r2SCAN predicts that Ho5Mg3P5S2 (P3m1, No. 156) has a volume of 21.6 Å³/atom.

PBE gives Ba6HgSn2 (P-62m) a net moment of 0.00 μB/atom.